Calculated properties

| Crystal | Space group | Case | Method | Result | measured |
|---|---|---|---|---|---|
| Ba2TiSnO6 | No. 225 | - | mBJ | theoretical smallest direct gap 3.618 eV | - |
| ilmenite LiNbO3 | - | under +1.8% shear between [1-100] and [0001] | DFT-HSE06 | theoretical band gap 5.60 eV | unstrained LiNbO3 (R3c): band gap 4.0 eV (approximate value) |
| CaGe2O5 | No. 2 | (001) biaxial strain, ε = -1.5% | DFT-HSE06 | theoretical band gap 4.80 eV | - |
| FeMnNi3 | Imm2 | - | DFT-HSE06 | density of states within about 0.2 eV of the Fermi level 0.311 states/eV per atom; spin polarisation near the Fermi level -32.22 %; largest spin moment on one atom 3.813 μB | - |